Computed values

[RPBE on rescaled r2SCAN geometries] TiC (space group No. 225), S interstitial migration, in its equilibrium configuration S kicks out a host C atom and occupies its site (remark: not checked against measurements; the lowest interstitial has a host atom off its site, which may take a high barrier to reach; in the undisturbed crystal it would dissolve less, bind to vacancies much more strongly and perhaps move faster; a lower path may have been missed; reaching this path from the most stable site may cost more): migration barrier for diffusion in three dimensions (without zero-point energy) = 5.36 eV, migration barrier for diffusion in three dimensions (with zero-point energy from r2SCAN) = 5.34 eV
[ωB97X-D3(BJ)] the transition state of the gas-phase ligand exchange MoOCl3 + SiH2Cl2 → MoH(O)Cl2 + SiHCl3, doublet path: magnitude of the imaginary frequency = 86 cm-1, Mo-Si distance (additional bond between the two reactants) = 3.05 Å, Mo-Si Mayer bond order (additional bond between the two reactants) = 0.23, total Hirshfeld charge on the first reactant's atoms = 0.01 e, net spin population on the first reactant's atoms = 0.99
[PBEsol at r2SCAN's lattice] α-quartz GeO2 (space group P3121), P on Ge's site next to Y on Ge's site, charge 0, C1 symmetry: mean distance from P to 2 O neighbours (for the defect's P) = 1.528 Å
[rev-vdW-DF2//r2SCAN+rVV10] ZnF2 (110) surface, reaction Zn(CH3COO)2* → Zn vacancy + Zn(CH3COO)2(g) at a top Zn atom (originally bonded to 5 F), 1.65 nm² surface cell (remark: not checked against measurements; a state may be metastable): desorption energy of the etch product = 3.49 eV
[G0W0@ωB97X-D3(BJ)//ωB97X-D3(BJ)] gaseous Rh(OMe), name: methoxorhodium (remark: not checked against measurements): binding energy of occupied level 13 (counted from the highest, with levels of like energy grouped) = 15.1 eV, binding energy of occupied level 14 (counted from the highest, with levels of like energy grouped) = 21.3 eV, binding energy of occupied level 15 (counted from the highest, with levels of like energy grouped) = 29.3 eV
[ωB97M(2) with measured sublimation enthalpies] reaction Ru(CH2CHCHCH2)(PhEt)(g) → Ru(s) + cyclo[C(CHCH2)CHCHCHCHCH](g) + 2 C2H4(g), PhEt: ethylbenzene (remark: the same calculation in ωB97M-V missed its lab check): reaction enthalpy at 298 K = 1.07 eV
[RPA@PBEsol//r2SCAN+rVV10] reconstructed, initially bare β-Si3N4(0001) surface with 4.7 HF/nm² adsorbed, reaction HF(g) → HF(surface, split or whole), 1.50 nm² surface cell (remark: not checked against measurements; a rebuilt layer, which a real surface needn't reach; its edge-sharing tetrahedra may be unusually reactive): mean reaction energy (from zero up to this coverage) = -3.94 eV
[DFT (r2SCAN)] a-InGaZnO (In:Ga:Zn = 3:1:1), Ga atom (bonded to 4 O; 3.74 Å from the defect) at an O vacancy (charge 0; the missing O was bonded to 2 In and 2 Zn; nearest metals Zn at 1.4 Å, Zn at 1.5 Å, In at 2.4 Å, In at 2.6 Å and Zn at 3.6 Å) (remark: such values missed their lab check; a learned potential made the glass): quadrupole coupling C_Q of ⁷¹Ga = 11.0 MHz, field-gradient asymmetry η = 0.82
[PW6B95-D3(BJ)//ωB97X-D3(BJ)] reactant complex of the gas-phase abstraction Cu(dmap)2 + OH → Cu(CH3N(CH3)CHCH(CH3)O)(dmap) + H2O, singlet; dmap: 1-dimethylamino-2-propoxide (remark: not checked against measurements): enthalpy at 298 K relative to the separated reactants = -78.7 kJ/mol
[PBEsol ΔSCF on r2SCAN+rVV10 geometries] amorphous Si2N2O with 1.7 NH2, 3.4 OH and 3.4 NH per nm², Al atom (bonded to 2 C and Cl, and to O of the surface) of intact adsorbed AlMe2Cl, coverage 0.85 per nm² (remark: its lab check passed, but had no case like this; one small patch, and a learned potential made the glass; the surface is metastable, as it has a lower form; its calibration, in a metal, may not carry over): core-level Al 2p3/2 binding energy (from the vacuum level of the adsorbate-free surface, calibrated to one measured line) = 78.30 eV
[RPBE//rev-vdW-DF2] reaction NiCp2(g) → Ni(s) + 5 C2H2(g) (remark: this method missed its lab check, putting depositions too far uphill): electronic reaction energy = 8.73 eV, reaction free energy with each gas at 1 bar (200 °C) = 5.10 eV, reaction free energy with each gas at 1 bar (300 °C) = 4.43 eV, reaction free energy with each gas at 1 bar (400 °C) = 3.76 eV
[r2SCAN on r2SCAN+rVV10 geometries] Pd(111) (clean surface), Ti atom (in Cl3Ti; bonded to 3 Cl, and to 3 Pd of the surface) of the adsorbed product of the step TiCl4 → TiCl3* + Cl*, adsorbed at an areal density of 0.95/nm² (remark: the product may have lower forms): Bader charge of Ti (ground state) = 1.76 e, Bader charge of Ti (with the core hole, counting its charge) = 1.41 e, adsorbate's gain of Bader electrons with the core hole (which overstates the charge transfer) = 1.18
[PW6B95-D3(BJ)//ωB97X-D3(BJ)] the reactant complex of the gas-phase protolysis Rh(EtCp)(cod) + HCOOH → Rh(HCOO)(cod) + EtCpH, singlet; EtCpH: 1-ethylcyclopentadiene, cod: 1,5-cyclooctadiene (remark: not checked against measurements): enthalpy at 298 K relative to the separated reactants = -33.9 kJ/mol
[harmonic transition-state theory on optB88-vdW//rev-vdW-DF2] COOH* dissociation into CO* and OH* on the Al/Ru-terminated RuAl(110) surface (remark: the same calculation in rev-vdW-DF2 missed its lab check on barriers; the saddle is mainly another motion than the bond's breaking): log10 of the forward rate constant in s⁻¹ (200 °C) = 8.4, log10 of the forward rate constant in s⁻¹ (300 °C) = 9.1, log10 of the forward rate constant in s⁻¹ (400 °C) = 9.6, log10 of the backward rate constant in s⁻¹ (300 °C, per site at unit coverages) = -4.3
[r2SCAN+rVV10] polar orthorhombic (Pca21) ZrO2 with uncompensated vacancies on 3.12% of the O sites, (001) film at -2% biaxial strain, Zr32O62 cell, uniform polarization reversal through the tetragonal structure: mean travel of the anions relative to the cations = 0.640 Å, effective charge of an anion over its travel = -2.05 e
[rev-vdW-DF2] (110) facet of CoSi2, Co/Si-terminated, with adsorbed CH3O, surface cell area 1.21 nm² (remark: the surface itself rearranges; at best metastable in rev-vdW-DF2; lies above a mixture of thinner and denser layers in rev-vdW-DF2; may be far too high, as forms that rebuild the surface were set aside): work function (12.4 per nm²) = 2.48 eV, mean Bader charge per adsorbate (12.4 per nm²) = -0.81 e
[harmonic transition-state theory on rev-vdW-DF2] the reaction Ta(N(CH3)2)4(NH2)* → Ta(N(CH3)2)3(NH2)* + N(CH3)2* on N-terminated ε-TaN(10-11) (remark: this method missed its lab check on barriers): log10 of the forward rate constant in s⁻¹ (200 °C) = 6.7, log10 of the forward rate constant in s⁻¹ (300 °C) = 7.7, log10 of the forward rate constant in s⁻¹ (400 °C) = 8.5, log10 of the backward rate constant in s⁻¹ (300 °C, per site at unit coverages) = -12.0
[DFT (r2SCAN)] Pd2Al3 (space group No. 164), (10-10) surface plane, D513 structure, 18.2 Å slab, cut between atomic planes 1.22 Å apart, with Al outermost on one side and Pd and Al on the other, reconstructed in a cell of 5.16 × 8.43 Å, on the side cut with Al outermost, for the Al atom 2.37 Å below the outermost atom: Bader charge = 1.58 e, shortest Al-Pd distance = 2.569 Å
[DFT (r2SCAN)] amorphous oxide of In and Ga in the atomic ratio 3:1, O atom (bonded to 4 In; 3.47 Å from the defect) at an O vacancy holding one H (charge -1; as H on metal; the missing O was bonded to 3 In and 1 Ga; nearest metals In at 2.1 Å, In at 2.2 Å, Ga at 2.5 Å, In at 2.7 Å and In at 3.6 Å) (remark: such values missed their lab check; a learned potential made the glass; it may ionize in a larger cell; metals trap two of the electrons, and in HSE06 such forms are almost never as stable as charge +1): quadrupole coupling C_Q of ¹⁷O = -0.93 MHz, field-gradient asymmetry η = 0.81
[rev-vdW-DF2//r2SCAN+rVV10] clean CuO(111) surface, reaction CuCl2(NH3)* + NH3(g) → CuCl2(NH3)2* at a top Cu atom (originally bonded to 3 O), 1.39 nm² surface cell (remark: not checked against measurements; a state may be metastable; an electron also moves, which the equation doesn't show; another spin state is close in energy; its electronic state is in doubt; r2SCAN+rVV10 distorts this crystal's cell): reaction energy of the ligand's uptake = -0.75 eV
[RPBE//rev-vdW-DF2] reaction Al(N(CH3)2)(Cp)* → Al(N(CH3)2)* + (Cp)* on Al/Cu-terminated θ-CuAl2(101): activation barrier from the adsorbed reactant = 0.56 eV
[rev-vdW-DF2//r2SCAN+rVV10] clean monoclinic HfO2(001) surface, etch step SOCl2(g) → Cl (on 2 Hf) + SOCl (on 2 Hf and 1 O), with the surface's Hf-O parted (SOCl2 breaking its S-Cl bond), 1.06 nm² surface cell (remark: not checked against measurements; the surface is metastable, as it has a lower form): adsorption energy before reaction (negative if bound) = -1.21 eV, reaction energy (from the separated reactants to the product) = -2.72 eV
[r2SCAN on r2SCAN+rVV10 geometries] hydroxylated (010) surface of β-Ga2O3 with OH densities of 5.8 nm⁻² (terminal) and 5.8 nm⁻² (bridging), surface Ga atom (bonded to 5 O, and to N of the adsorbate; 1.7 Å below the adsorbate-free surface's top heavy atom) beside the adsorbed product of the step O-H* + Zr(NMe2)4 → O-Zr(NMe2)3* + HNMe2, adsorbed at an areal density of 0.73/nm² (remark: the product may have lower forms): Bader charge of Ga (ground state) = 1.91 e, Bader charge of Ga (with the core hole, counting its charge) = 2.26 e
[rev-vdW-DF2] hydroxylated (-111)-oriented monoclinic ZrO2 surface with 4.5 × 10¹⁴ bridging OH/cm², band of the O-H stretch of OH bonded to Hf and two Zr (one mode per cell) at the reacting site after the step O-HfCl3* + H2O → O-HfCl2(OH)* + HCl (earlier: HfCl4 binds at O-H and loses Cl as HCl), cell area 1.3 nm² (remark: such values missed their lab check in r2SCAN+rVV10; the product may have lower forms): harmonic wavenumber = 3604 cm-1